Computed values

Formula & Space group & Functional & Result \\
\hline
Hf3Cu4Sn4 & No. 121 & r2SCAN meta-GGA & Bader volume averaged over Hf sites 15.6 Å^3; Bader volume averaged over Cu sites 18.3 Å^3; Bader volume averaged over Sn sites 27.1 Å^3 \\
CsSr2BiO5 & No. 71 & r2SCAN meta-GGA & Bader volume averaged over Cs sites 32.3 Å^3; Bader volume averaged over Sr sites 17.4 Å^3; Bader volume averaged over Bi sites 12.4 Å^3; Bader volume averaged over O sites 15.9 Å^3 \\
V4Ge2CN & P-3m1 & r2SCAN meta-GGA & Bader volume averaged over V sites 9.1 Å^3; Bader volume averaged over Ge sites 18.7 Å^3; Bader volume averaged over C sites 10.8 Å^3; Bader volume averaged over N sites 10.0 Å^3 \\
Sr2Ir3Ge & No. 166 & r2SCAN meta-GGA & Bader volume averaged over Sr sites 15.9 Å^3; Bader volume averaged over Ir sites 22.0 Å^3; Bader volume averaged over Ge sites 16.3 Å^3 \\
BaNp2F8 & No. 12 & r2SCAN+U & Bader volume averaged over Ba sites 23.6 Å^3; Bader volume averaged over Np sites 18.0 Å^3; Bader volume averaged over F sites 14.2 Å^3 \\
FeRh5Pd2 & I4/mmm & r2SCAN meta-GGA & Bader volume averaged over Fe sites 9.7 Å^3; Bader volume averaged over Rh sites 14.5 Å^3; Bader volume averaged over Pd sites 14.4 Å^3 \\
Ta2VRu & No. 123 & r2SCAN meta-GGA & Bader volume averaged over Ta sites 15.6 Å^3; Bader volume averaged over V sites 11.8 Å^3; Bader volume averaged over Ru sites 19.2 Å^3 \\
Hf2Zr4C3Sb3 & No. 15 & r2SCAN meta-GGA & Bader volume averaged over Hf sites 13.6 Å^3; Bader volume averaged over Zr sites 13.8 Å^3; Bader volume averaged over C sites 15.3 Å^3; Bader volume averaged over Sb sites 28.5 Å^3 \\
CaYRh4Sn2 & No. 187 & r2SCAN meta-GGA & Bader volume averaged over Ca sites 13.4 Å^3; Bader volume averaged over Y sites 14.7 Å^3; Bader volume averaged over Rh sites 21.8 Å^3; Bader volume averaged over Sn sites 21.3 Å^3 \\
TlBa2RuO6 & No. 12 & r2SCAN meta-GGA & Bader volume averaged over Tl sites 14.4 Å^3; Bader volume averaged over Ba sites 22.2 Å^3; Bader volume averaged over Ru sites 9.7 Å^3; Bader volume averaged over O sites 12.8 Å^3 \\
Na6Ca3U2O12 & No. 5 & r2SCAN meta-GGA & Bader volume averaged over Na sites 8.6 Å^3; Bader volume averaged over Ca sites 11.7 Å^3; Bader volume averaged over U sites 14.4 Å^3; Bader volume averaged over O sites 17.4 Å^3 \\
C16H28CoN10O10 & No. 2 & r2SCAN+rVV10 & Bader volume averaged over Co sites 9.3 Å^3; Bader volume averaged over C sites 9.0 Å^3; Bader volume averaged over O sites 17.6 Å^3; Bader volume averaged over N sites 12.3 Å^3; Bader volume averaged over H sites 4.1 Å^3 \\
ordered ScSe0.75S0.25 & No. 65 & r2SCAN meta-GGA & Bader volume averaged over Sc sites 11.3 Å^3; Bader volume averaged over Se sites 29.1 Å^3; Bader volume averaged over S sites 25.3 Å^3 \\
Y5In2O2 & Imma & r2SCAN meta-GGA & Bader volume averaged over Y sites 18.0 Å^3; Bader volume averaged over In sites 46.3 Å^3; Bader volume averaged over O sites 15.2 Å^3 \\
Pd19Ge12 & No. 5 & r2SCAN meta-GGA & Bader volume averaged over Pd sites 16.6 Å^3; Bader volume averaged over Ge sites 14.6 Å^3 \\
MnCu3Zn6 & No. 11 & r2SCAN meta-GGA & Bader volume averaged over Mn sites 12.7 Å^3; Bader volume averaged over Cu sites 13.0 Å^3; Bader volume averaged over Zn sites 13.2 Å^3 \\
VPdB & No. 63 & r2SCAN meta-GGA & Bader volume averaged over V sites 8.6 Å^3; Bader volume averaged over Pd sites 16.5 Å^3; Bader volume averaged over B sites 8.1 Å^3 \\
Ca2ScOsO6 & P21/c & r2SCAN meta-GGA & Bader volume averaged over Ca sites 11.5 Å^3; Bader volume averaged over Sc sites 8.1 Å^3; Bader volume averaged over Os sites 10.6 Å^3; Bader volume averaged over O sites 12.9 Å^3 \\
Tl3Mg2SbTe6 & No. 12 & r2SCAN+rVV10 & Bader volume averaged over Tl sites 28.3 Å^3; Bader volume averaged over Mg sites 7.0 Å^3; Bader volume averaged over Sb sites 25.1 Å^3; Bader volume averaged over Te sites 40.2 Å^3 \\
SrRhF5 & No. 14 & r2SCAN meta-GGA & Bader volume averaged over Sr sites 16.5 Å^3; Bader volume averaged over Rh sites 11.9 Å^3; Bader volume averaged over F sites 13.2 Å^3 \\
Tl3OI & P63/mmc & r2SCAN+rVV10 & Bader volume averaged over Tl sites 28.8 Å^3; Bader volume averaged over O sites 13.5 Å^3; Bader volume averaged over I sites 42.9 Å^3 \\
Na2TiCl6 & No. 148 & r2SCAN+rVV10 & Bader volume averaged over Na sites 9.3 Å^3; Bader volume averaged over Ti sites 8.2 Å^3; Bader volume averaged over Cl sites 31.1 Å^3 \\
TiTa5Ir2 & No. 115 & r2SCAN meta-GGA & Bader volume averaged over Ti sites 10.0 Å^3; Bader volume averaged over Ta sites 15.2 Å^3; Bader volume averaged over Ir sites 23.8 Å^3 \\
TaW8Mo3 & No. 12 & r2SCAN meta-GGA & Bader volume averaged over Ta sites 14.1 Å^3; Bader volume averaged over W sites 16.6 Å^3; Bader volume averaged over Mo sites 15.0 Å^3 \\
Ba2BiCu3O6 & P4/mmm & r2SCAN+U & Bader volume averaged over Ba sites 23.8 Å^3; Bader volume averaged over Bi sites 16.4 Å^3; Bader volume averaged over Cu sites 13.9 Å^3; Bader volume averaged over O sites 12.6 Å^3 \\
Li2LaYTe4 & No. 10 & r2SCAN+rVV10 & Bader volume averaged over Li sites 4.4 Å^3; Bader volume averaged over La sites 22.9 Å^3; Bader volume averaged over Y sites 16.6 Å^3; Bader volume averaged over Te sites 47.8 Å^3 \\
KPuO2 & No. 166 & r2SCAN+U & Bader volume averaged over K sites 19.3 Å^3; Bader volume averaged over Pu sites 18.9 Å^3; Bader volume averaged over O sites 15.8 Å^3 \\
CaSc2Se4 & No. 63 & r2SCAN meta-GGA & Bader volume averaged over Ca sites 14.1 Å^3; Bader volume averaged over Sc sites 10.8 Å^3; Bader volume averaged over Se sites 32.7 Å^3 \\
C4H8N12O6 & No. 14 & r2SCAN+rVV10 & Bader volume averaged over C sites 6.4 Å^3; Bader volume averaged over H sites 2.8 Å^3; Bader volume averaged over O sites 15.2 Å^3; Bader volume averaged over N sites 11.6 Å^3 \\
SrAg6Al6 & No. 71 & r2SCAN meta-GGA & Bader volume averaged over Sr sites 17.6 Å^3; Bader volume averaged over Ag sites 22.2 Å^3; Bader volume averaged over Al sites 13.9 Å^3 \\
Ba3Rh2ZrO9 & No. 194 & r2SCAN meta-GGA & Bader volume averaged over Ba sites 22.0 Å^3; Bader volume averaged over Rh sites 10.5 Å^3; Bader volume averaged over Zr sites 9.8 Å^3; Bader volume averaged over O sites 12.5 Å^3 \\
CaAg2Ga3 & No. 12 & r2SCAN meta-GGA & Bader volume averaged over Ca sites 14.1 Å^3; Bader volume averaged over Ag sites 22.6 Å^3; Bader volume averaged over Ga sites 19.1 Å^3 \\